Computed values

Task: estimate the GGA-PBEsol result for the band of the antisymmetric C-H stretch of CH3 bonded to Si (6 modes per cell) at the reacting site after the step N-H* + SiMe3(NMe2) → N-SiMe3* + HNMe2 on NH<sub>2</sub>/H-terminated Si(100)-(2×1) (one of each per dimer, all NH<sub>2</sub> on the same side of the dimer row) (cell covering 1.2 square nanometres) (remark: not checked against measurements; the product may have lower forms; rough, from few k-points).
Answer: infrared intensity (per cell, summed over both in-plane directions) 39 km/mol

Task: estimate the r2SCAN+rVV10 result for the band of the umbrella of CH3 bonded to N (4 modes per cell) at the reacting site after the step O-H* + SiMe2(NMe2)2 → O-SiMe(NMe2)2* + CH4 on hydroxylated α-cristobalite SiO<sub>2</sub>(101) (single silanols, 4.9 OH/nm²) (cell covering 1.6 square nanometres) (remark: not checked against measurements; the product may have lower forms).
Answer: infrared intensity (per cell, field normal to the surface) 2.5 km/mol